Simulation summary

1. C₇H₁₅BF₃N₃O₃S (P1̄, no. 2): r²SCAN+rVV10 formation energy -0.51 eV/atom
2. NaLi₂ScBr₆ (C2, no. 5): r²SCAN+rVV10 energy above hull 4 meV/atom, cohesive energy 3.58 eV/atom, density 3.56 g/cm³
3. MgHfZn2 (P4/mmm): r²SCAN mean Bader basin volume (Mg) 6.3 Å³, mean Bader basin volume (Hf) 16.8 Å³, mean Bader basin volume (Zn) 23.2 Å³
4. SrPdCuGa (R3m, no. 160): r²SCAN electrons per atom (filled shells, Pd 4d) 9.4, band centre from the Fermi level (filled shells, Pd 4d) -3.33 eV, electrons per atom (filled shells, Cu 3d) 9.8, band centre from the Fermi level (filled shells, Cu 3d) -3.08 eV, electrons per atom (filled shells, Ga 4s) 1.4, band centre from the Fermi level (filled shells, Ga 4s) -6.73 eV
5. KCu₂InF₈ (I422, no. 97): HSE06 calculated band gap 5.46 eV
6. YV₂Al₂₀ (Fd3̄m, no. 227): r²SCAN mean Bader basin volume (Y) 15.7 Å³, mean Bader basin volume (V) 15.0 Å³, mean Bader basin volume (Al) 16.4 Å³
7. Na₅Np₃O₁₂ (P6̄2m, no. 189): r²SCAN+U states at the Fermi level per eV per atom of its element (Np 6d) 0.002, states at the Fermi level per eV per atom of its element (Np 5f) 2.21, states at the Fermi level per eV per atom of its element (O 2p) 0.037
8. Ac₂TeSF₂ (P3̄m1, no. 164): r²SCAN + SOC r2SCAN gap with the coupling 1.70 eV